Within HSE06+D3, CaBi2S4 in R-3m is found to have an average volume per atom of 25 Å³ per atom.
Within r²SCAN, a neutral Cu vacancy (site 2 of 7) in MnCu14Zn in Amm2 (48-atom cell) is found to have a density of states within about 0.4 eV of the Fermi energy of 0.332 states/eV per atom, a spin polarisation near the Fermi level of -12.86 %, a M_tot per cell of 12.69 Bohr magnetons and a largest single-site spin moment (m_max) of 3.982 Bohr magnetons.
Within GGA-PBEsol, the (001) surface of MnAu8Cu2 in C2/m (12.1 Å film) is found to have a ⟨d_NN⟩ of 2.670 Å, a slab thickness between the outermost nuclei of 11.21 Å and a minimum atomic pair distance r_min of 2.575 Å.
A neutral Cu monovacancy in SrCuGe in P-6m2 (24-atom host supercell) was studied in r²SCAN, where its mean outward relaxation of the nearest neighbours around the defect equals 0.223 Å and its maximum host-atom displacement Δr_max equals 0.223 Å.
Within r²SCAN, the (010) surface of Ni3CuSn3 in Cm (4.0 Å film) is found to have a ⟨d_NN⟩ of 2.440 Å, a slab thickness between the outermost nuclei of 2.434 Å and a minimum atomic pair distance r_min of 2.368 Å.
Within HSE, the (10-10) surface of Mn5Ir in P-62m (7.6 Å film) is found to have a work function of 4.4 eV.
Within PET-OMat-S (machine-learned potential), Fe3Ir8 in C2/m (remark: without LO-TO splitting) is found to have a highest Γ-point phonon frequency of 229 cm-1.
Within HSE, the (1 0 0) In2TiO3 surface in Pnma (6.0-Å-thick slab) is found to have an E_vac − E_CBM of 2.5 eV.
S at the B position in dichromium boride in I4/mcm (substituted fraction x = 1/8) was studied in BEEF-vdW, where its density of states within about 0.4 eV of the Fermi energy equals 0.874 states/eV per atom.
Within OFR2, Br at the Se position in Hf4AlC2Se in P-6m2 (substituted fraction x = 1/4) is found to have a density of states within about 0.4 eV of the Fermi energy of 0.261 states/eV per atom.
Ba2H2Br3Cl in Pm was studied in WC (remark: doubtful: it includes the strain energy of another functional's geometry), where its mixing energy relative to BaHBr2 and BaHCl2 in the P2/m structure equals 6.966 meV per atom.
Within AM05, Pb at the Nb position in rhombohedral potassium metaniobate (substituted fraction x = 1/7) (remark: doubtful: it includes the strain energy of another functional's geometry) is found to have an energy of substitution of 8.5 eV.
the (11-20) SrNiF6 surface in R-3m (3.6-Å-thick slab) was studied in GGA-PBEsol, where its E_vac − E_CBM equals 7.0 eV.
Within rev-vdW-DF2, Zr4O4TeS3 in I4mm is found to have an average volume per atom of 17 Å³ per atom.
Si at the C position (site 1 of 4) in Ta5Ti2C7 in R-3m (14.3% Si doping) was studied in TM, where its density of states within about 0.4 eV of the Fermi energy equals 0.367 states/eV per atom.
Within HSE12, aluminum orthoarsenate in Cmmm is found to have an electron effective mass of 0.33 m₀.
Within HSE, a (0 0 1) slab of barite (barium sulphate) (10.7-Å-thick slab) is found to have a computed minimum direct energy gap of 6.789 eV.
ZrCoNiZn in F-43m was studied in HSE (remark: doubtful: it includes the strain energy of another functional's geometry), where its formation energy equals -0.2 eV per atom.
the (1 0 0) ScBiSe3 surface in P2_1/m (13.0-Å-thick slab) was studied in LDA, where its computed E_g equals 0.8 eV.
Ca4Ru4B3C in I4mm was studied in PET-MAD-S 1.6 (machine-learned potential), where its G_H equals 36.43 GPa, its VRH-averaged elastic modulus E equals 84.79 GPa, its max. Γ phonon freq. (computed cell) equals 627.5 cm-1, its mixing energy relative to CaRuB and CaRuC in the P4/nmm structure equals -11.16 meV per atom and its Poisson's ratio (Hill) equals 0.164.
Within r2SCAN+rVV10, neutral antisite Fe on the C sublattice in YScFe2CGe2 in Cm (28-atom host supercell) is found to have a density of states within about 0.4 eV of the Fermi energy of 0.546 states/eV per atom.
the (0 0 1) A15 elemental chromium surface (12.9-Å-thick slab) was studied in GGA-PBEsol, where its density of states within about 0.2 eV of the Fermi energy equals 1.072 states/eV per atom.
A neutral N monovacancy (next to 1 In and 5 Sc) in YSc4InN6 in Pm (24 atoms per supercell, pure elements as reference) was studied in LAK (remark: doubtful: it includes the strain energy of another functional's geometry), where its formation energy equals 3.6 eV.
The (010) surface of YNbN2 in Pnma (4.9 Å film) was studied in LDA, where its work function equals 2.9 eV.